[DFT (r2SCAN)] RbB2AsO6 (Pna21): shear modulus μ = 29 GPa, Young's modulus of elasticity = 65 GPa
[DFT (r2SCAN)] AlSi2As (P3m1): K_0 = 85 GPa
[DFT (r2SCAN)] K3Na(TeO3)2 (P-3): magnetic moment = 0.00 μB per atom
[r2SCAN+U] FeSbO2F2 (C2/c): magnetic moment = 0.00 μB per atom
[r2SCAN+rVV10] CsTl3Sn4S6 (P21), (11-1) surface: surface formation energy = 0.35 J/m^2
[DFT (PBEsol)] ScPtH (P4/mmm): cell volume per atom = 12.4 A^3/atom
[hybrid DFT (HSE06)] delafossite LaCuO2 (R-3m), temperature: 300, grain: 50: κ_L along the highest-κ_L direction (BTE, HSE06, 300 K) = 25.32 W/mK, orientation-averaged phonon thermal conductivity at 300 K excluding phonon-isotope scattering (BTE with the HSE06 hybrid functional) = 18.12 W/mK, τ_4ph⁻¹/τ_tot⁻¹ for heat-carrying phonons at T = 300 K (HSE06, Boltzmann equation) = 11.9 %, κ-weighted median phonon MFP (HSE06, BTE, 300 K) = 182.0 nm, a-axis lattice thermal conductivity at 300 K (BTE, HSE06) = 14.41 W/mK, lattice thermal conductivity κ_b at 300 K from HSE06 BTE calculations = 14.41 W/mK
[DFT (r2SCAN)] BiAl2Te4 (P4/nnc) (remark: without LO-TO splitting): top zone-centre optical mode = 368 1/cm
[DFT (r2SCAN)] AgCuZn2Au2Si2Te8 (P-4): K_0 = 54 GPa
[r2SCAN+rVV10] Ag2In2SeS3 (C2): magnetic moment = 0.00 μB per atom
[r2SCANh] aluminium orthovanadate (AlVO4) (C2/m) (remark: without LO-TO splitting): top zone-centre optical mode = 1008 1/cm
[DD-RSH-CAM with spin-orbit coupling] HgBe5I12 (C2): calculated E_g = 4.41 eV
[DFT (r2SCAN)] YSiBr5 (P21/m): cell volume per atom = 37.0 A^3/atom
[hybrid DFT (HSE06)] ScAl2N3 (Cmc21): calculated E_g = 4.19 eV
[G₀W₀@r2SCAN] Bi2TeSe (R-3m): excited-electron lifetime at 2 eV from one-shot GW = 4.7 fs, G0W0 electron inelastic mean free path at 2 eV = 5.7 nm, G0W0 electron inelastic mean free path at 5 eV = 2.7 nm, inelastic lifetime τ of 2 eV holes in the G0W0 approximation = 15.4 fs, inelastic mean free path (IMFP) of 2 eV holes from G₀W₀ = 10.1 nm
[r2SCAN+U] Ti5Sn3O16 (P-4m2): shear modulus μ = 54 GPa, Young's modulus of elasticity = 147 GPa
[strained cells' levels (r2SCAN, without spin-orbit coupling)] GeSbSe (Pnna), temperature: 600, bands: hse06, carriers: electrons, doping: 19: electron deformation potential = 1.1 eV
[DFT (r2SCAN)] MgAl3SiAs5 (C2221): K_0 = 72 GPa
[r2SCAN+U] Na4WO5 (P-1): K_0 = 70 GPa
[r2SCAN+rVV10] Pt2S5 (Pmmm): shear modulus μ = 19 GPa, Young's modulus of elasticity = 52 GPa
[DFT (r2SCAN)] Sc2SiS (Cmcm): r2SCAN resistivity of a square wire of width 8 nm at 300 K, including any spin-orbit correction = 42.3 μΩ-cm, Drude relaxation time at 300 K (r2SCAN, with any spin-orbit correction) = 13.7 fs, phonon contribution to the resistivity at 77 K from Ziman's formula with the r2SCAN functional and any spin-orbit coupling (SOC) correction = 4.08 μΩ-cm, Drude plasma frequency from r2SCAN, SOC-corrected where applicable = 3.03 eV, phonon-limited (1/ρ)(dρ/dT) at T = 300 K = 0.390 % per K, ratio of worst-direction to best-direction resistivity in r2SCAN, after any SOC correction = 1.75
[DFT (r2SCAN)] Nb5TcNi2B6 (Cm): shear modulus μ = 189 GPa, Young's modulus of elasticity = 463 GPa
[r2SCAN+U] Ga2V4O13 (C2/m): E_f = -2.23 eV/atom
[r2SCAN with the gap of HSE06, with independent particles] KTaSb2O6 (Pc): film k at 193 nm = 1.37, 193 nm refractive index (RI) of the film = 2.14
[r2SCAN+rVV10] BaGe2Te5 (Fd-3m): crystal density = 5.10 g/cm^3, E_compound − E_competing phases = 78 meV per atom, E_coh = 3.36 eV/atom
[Boltzmann equation in PET-MAD, on a structure that the potential relaxed and DFT didn't] YSF (Pnma), temperature: 300: average lattice thermal conductivity at 300 K from the Boltzmann transport equation with a machine-learned potential = 3.64 W/mK, κ_L along the highest-κ_L direction (BTE, MLIP, 300 K) = 4.96 W/mK, LTC in the most thermally resistive direction at 300 K from the phonon Boltzmann equation with MLIP force constants = 2.34 W/mK, anisotropy factor κ_lat(max)/κ_lat(min) at T = 300 K from the BTE with MLIP force constants = 2.11, average isotopically pure lattice thermal conductivity at 300 K (BTE, machine-learning potential) = 3.65 W/mK, mean frequency-normalised phonon linewidth at 300 K from MLIP-based Boltzmann transport = 2.38 %
[Boltzmann equation in PET-OMat, on a structure that the potential relaxed and DFT didn't] GaV2O4F (C2/m), temperature: 300 (remark: without scattering by spins): MLIP-BTE κ_l ∥ b at 300 K = 26.44 W/mK, lattice thermal conductivity along [001] at 300 K obtained by solving the BTE with MLIP force constants = 4.91 W/mK
[r2SCAN+rVV10] KTlGa2Te3 (P2/m), temperature: 300: highest principal lattice thermal conductivity (LTC) at 300 K from an r2SCAN phonon BTE calculation = 0.43 W/mK, Tr(κ_L)/3 of the isotopically pure material at 300 K (BTE, r2SCAN functional) = 0.35 W/mK, four-phonon scattering rate of heat-carrying phonons normalized to their total rate at 300 K (Boltzmann equation, r2SCAN functional) = 23.9 %, phonon mean-free-path at a normalised accumulated thermal conductivity of 0.5 at 300 K (Peierls–Boltzmann equation, r²SCAN) = 5.1 nm, κ_ph,a (300 K, r2SCAN BTE) = 0.41 W/mK, r2SCAN lattice thermal conductivity κ_L in the b direction at 300 K from the phonon Boltzmann equation = 0.31 W/mK
[r2SCAN+U] Li2VO3 (C2/c): crystal density = 3.12 g/cm^3, E_compound − E_competing phases = 12 meV per atom
[Boltzmann equation in r2SCAN+U+rVV10] CoBO3 (R-3c), temperature: 300: isotropic average of κ_ph (300 K, r²SCAN+U including dispersion interactions) = 75.9 W/mK, lattice thermal conductivity along the least conductive direction at 300 K (BTE, r2SCAN+U) = 71.51 W/mK, ratio of maximum to minimum directional lattice thermal conductivity at 300 K from the Boltzmann transport equation with r2SCAN+U = 1.09, mean relative phonon linewidth at 300 K (BTE, r2SCAN+U) = 0.40 %, proportion of κ_lat due to intermode phonon tunnelling at 300 K (Boltzmann transport, r²SCAN+U) = 0.00 %
[anisotropic Eliashberg theory in r2SCAN] NiCu7 (Fm-3m): T_c (anisotropic Eliashberg, r2SCAN, any SOC correction included) = 0.0 K
[DFT (r2SCAN)] TiFe4Co4ZnGa2 (I-4m2), (114) surface: surface formation energy = 2.11 J/m^2